First-principles data

Compound, Case, Functional, Remark, Barrier to diffuse 10 Å from its lowest-energy site [eV]
In atom inserted into amorphous SiOCN containing 11% H, "in charge state +1, mean value across supercells", r²SCAN, not checked against measurements; the glass is a bond-switching model, 1.26
Co_i in amorphous Al2O3, "in charge state +2, mean value across supercells", DD-PBE0 on r2SCAN geometries, not checked against measurements; a learned potential made the glass, 2.93